Ti₂SbTe₂ in R3̄m by LDA -> density of states within about 0.2 eV of the Fermi energy 0.687 states/eV per atom
(112̄0)-oriented Ga₄Pd₂RhBa surface in R3̄m, film thickness 6.4 Å by vdW-DF-cx -> density of states within about 0.2 eV of the Fermi energy 0.526 states/eV per atom
(110)-oriented orthorhombic palladium monogermanide surface, film thickness 4.5 Å by PBEsol (remark: doubtful: the average over energy may be far from the value at the Fermi level itself, and can even change the other way) -> density of states within about 0.2 eV of the Fermi energy 0.466 states/eV per atom
(100)-oriented CuBaSi surface in P4/nmm, film thickness 4.2 Å by rVV10 (remark: doubtful) -> density of states within about 0.2 eV of the Fermi energy 0.630 states/eV per atom
Ge₂Si₅C in Cm by SOGGA -> density of states within about 0.2 eV of the Fermi energy 0.078 states/eV per atom
Nb₂MnS₆ in C2/m by r2SCAN (remark: not the ground state) -> density of states within about 0.2 eV of the Fermi energy 0.268 states/eV per atom, spin polarization near the Fermi level -60.96 %, highest spin moment of any atom 3.236 μ_B
(010)-oriented Ni₆PdCo₃ surface in P2₁/m, film thickness 3.5 Å by PBEsol -> density of states within about 0.2 eV of the Fermi energy 1.450 states/eV per atom, spin polarization near the Fermi level -76.41 %, highest spin moment of any atom 1.941 μ_B
IrRu in Pmma by HISS -> density of states within about 0.2 eV of the Fermi energy 0.686 states/eV per atom, Fermi velocity averaged over the Fermi surface 6.382 10⁵ m/s
(110)-oriented PdTi surface in P4/mmm, film thickness 21.7 Å by SCAN+rVV10 -> density of states within about 0.2 eV of the Fermi energy 1.250 states/eV per atom
NbZr₂Hf₂N₅ in Imm2 by PBEsol -> density of states within about 0.2 eV of the Fermi energy 0.361 states/eV per atom, isotropic shear modulus μ (Hill approximation) 160.5 GPa, Young's modulus (Voigt–Reuss–Hill average) 405.3 GPa, ν (Hill average) 0.263, polycrystalline longitudinal sound velocity 6.977 km/s, polycrystalline shear wave velocity 3.957 km/s
(101)-oriented Cu₄Pd₅ surface in I4/mmm, film thickness 10.1 Å by PBEsol -> density of states within about 0.2 eV of the Fermi energy 1.006 states/eV per atom
(101̄0)-oriented Zn₆CuHf₂ surface in P3̄m1, film thickness 9.2 Å by HSE06 -> density of states within about 0.2 eV of the Fermi energy 0.448 states/eV per atom